Calculated properties

r²SCAN predicts that Mn3Fe2Ge2Si [Ibam] has a calculated density of 7.26 g/cm3, an energy relative to competing phases of 79 meV/atom, an E_coh of 4.08 eV per atom and a DOS at EF of 0.38 per eV per atom.

r2SCAN+rVV10 predicts that BaGe(BO3)2 [R-3c] has a calculated density of 4.69 g/cm3, an energy relative to competing phases of 19 meV/atom and an E_coh of 6.19 eV per atom.